First-principles data

EAM (force field) predicts that the orthorhombic CoPt2Cu4 (010) surface [No. 71] (t_film = 9.0 Å) has a surface energy of 2.17 J/m2.
PBEsol+SOC gives orthorhombic MnIr5 [No. 65] a density of states within about 0.2 eV of the Fermi level of 0.852 states/eV per atom, a largest spin moment on one atom of 2.317 μB and a largest orbital moment on one atom, in size of 0.115 μB.
r2SCAN predicts that V_Rh^0 (5-fold site) in hexagonal ZrRh6Ge4 [No. 187] (supercell size: 33 atoms) has a mean outward shift of the defect site's first shell of neighbours of -0.069 Å and a largest shift of a host atom of 0.161 Å.
HSE06 gives the orthorhombic Mg2PtPd3 (010) surface [No. 65] (t_film = 12.1 Å) (remark: doubtful) a density of states within about 0.2 eV of the Fermi level of 0.303 states/eV per atom.
LDA+U predicts that V_O^0 in tetragonal Mn3O4 [No. 88] (supercell size: 28 atoms) has a net spin moment of the cell of 12 μB and a largest spin moment on one atom of 4.597 μB.
HSE06 predicts that a (001) film of YAgS2 (about 12 Å thick (on the ordered crystal's own axes), with O for the outermost S) has an electron affinity of 2.04 eV.
MACE-MPA-0 (machine-learned potential) predicts that Li2SrSe2 [P-3m1] (remark: without LO-TO splitting) has a top optical phonon of 344 cm-1.
PBEsol gives the monoclinic NbIr (001) surface [No. 11] (t_film = 9.8 Å) a mean distance to the nearest neighbour of 2.685 Å, a distance between the film's outermost nuclei of 7.637 Å and a shortest distance between two atoms of 2.671 Å.
vdW-DF3-opt2 gives Hf_Ti^0 (site 1 of 4) in trigonal HfTi4NbN6 [No. 156] (supercell size: 48 atoms) a density of states within about 0.4 eV of the Fermi level of 0.416 states/eV per atom.
RS-DDH gives V_Na^0 in tetragonal Rb5NaO2Te [No. 123] (supercell size: 36 atoms) a net spin moment of the cell of 1 μB and a largest spin moment on one atom of 0.573 μB.
HSE06 predicts that tetragonal TiTa5Ni2 [No. 115] has a calculated band gap of 0.00 eV.
rev-vdW-DF2 predicts that monoclinic Nb6SnWS16 [No. 6] has a density of 4.832 g/cm³, a mean distance to the nearest neighbour of 2.472 Å, a lattice constant a of 5.879 Å, a lattice constant b of 3.334 Å, a lattice constant c of 24.15 Å and a β of the conventional cell of 94.62 °.
PBEsol gives V_Pb^0 (site 2 of 2) in rhombohedral LiInPb2O6 [No. 146] (30-atom simulation cell, with respect to the elemental phases) a defect formation energy of 8.97 eV.
LDA predicts that the monoclinic Fe2Zr3Si4 (010) surface [No. 12] (t_film = 5.8 Å) has a density of states within about 0.2 eV of the Fermi level of 0.827 states/eV per atom, a spin polarisation near the Fermi level of -24.55 % and a largest spin moment on one atom of 2.208 μB.
PBEsol predicts that the monoclinic Sr6N2OF3 (010) surface [No. 12] (t_film = 11.1 Å) has a surface energy of 0.76 J/m2.
HSE06 predicts that Cl_S in hexagonal Hf4SeS [No. 187] (site fraction 1/4) has a substitution energy of 2.24 eV.